DFT results

TiPd6Hg (space group #123) by r2SCAN -> colour parameter L* 85, a* coordinate in CIELAB color space -1, color parameter b* 1, CIELAB chroma 1
Ba2AuZnSn2 (space group P-6m2) by r2SCAN -> colour parameter L* 74, a* coordinate in CIELAB color space -3, color parameter b* 23, CIELAB chroma 23
Sr2RhSb2 (space group #12) by r²SCAN+rVV10 -> colour parameter L* 65, a* coordinate in CIELAB color space 0.00, color parameter b* 1, CIELAB chroma 1
CaLaBi6 (space group #123) by r²SCAN+rVV10 -> colour parameter L* 87, a* coordinate in CIELAB color space 2, color parameter b* 3, CIELAB chroma 4
Sr2PdSn (space group #38) by r2SCAN -> colour parameter L* 74, a* coordinate in CIELAB color space 4, color parameter b* -2, CIELAB chroma 5
FeCoAl12 (space group #38) by r2SCAN -> colour parameter L* 84, a* coordinate in CIELAB color space 1, color parameter b* 1, CIELAB chroma 2
YCo2SnC (space group Cmcm) by r2SCAN -> colour parameter L* 76, a* coordinate in CIELAB color space 0.00, color parameter b* 3, CIELAB chroma 3
ScAu2Zn2Ga (space group P-3m1) by r2SCAN -> colour parameter L* 86, a* coordinate in CIELAB color space -2, color parameter b* 7, CIELAB chroma 8
Y5Ge3 (space group #193) by r2SCAN -> colour parameter L* 73, a* coordinate in CIELAB color space 3, color parameter b* -2, CIELAB chroma 3
Sr3In2Si2 (space group #71) by r2SCAN -> colour parameter L* 71, a* coordinate in CIELAB color space -3, color parameter b* -3, CIELAB chroma 4
Sr2Bi (space group I4/mmm) by r²SCAN+rVV10 -> colour parameter L* 66, a* coordinate in CIELAB color space -1, color parameter b* -12, CIELAB chroma 12
Mg17Ga12 (space group #217) by r2SCAN -> colour parameter L* 93, a* coordinate in CIELAB color space 0.00, color parameter b* -1, CIELAB chroma 1
HfZrTi2P2 (space group #107) by r2SCAN -> colour parameter L* 77, a* coordinate in CIELAB color space 2, color parameter b* 3, CIELAB chroma 3
Y5Ru4Pd (space group #123) by r2SCAN -> colour parameter L* 73, a* coordinate in CIELAB color space 6, color parameter b* 6, CIELAB chroma 9
Y6Mg5Sb (space group #65) by r2SCAN -> colour parameter L* 79, a* coordinate in CIELAB color space 2, color parameter b* 2, CIELAB chroma 3
Ba3Mg7Zn4 (space group #12) by r2SCAN -> colour parameter L* 85, a* coordinate in CIELAB color space 1, color parameter b* 4, CIELAB chroma 4